Within HSE06, technetium at the titanium position in rutile (titanium(IV) oxide) (charge +1, spin 1, about C2 symmetry, nucleus: Ti with 6 O at 1.88 to 2.03 Å, 3.01 Å from the atom with the most spin, mean of 2 alike) (remark: hardly checked against measurements for such a metal) is found to have a smallest-magnitude principal value of the ⁴⁷Ti hyperfine tensor of -4.18 MHz, a ⁴⁷Ti hyperfine matrix eigenvalue with the second-largest absolute value of -4.68 MHz, a principal value of A(⁴⁷Ti) with the largest magnitude of -5.63 MHz and a core spin-polarisation contribution to the ⁴⁷Ti Fermi contact term of 0.13 MHz.